First-principles data

crystal; case; functional; remark; ΔE_mix vs. isostructural 2D HfSnS4 and 2D HfSnSe4 [meV/atom]
SnHfSeS3; two-dimensional (2D) nanosheet; DFT (PBEsol); doubtful: it includes the strain energy of another functional's geometry; -5.815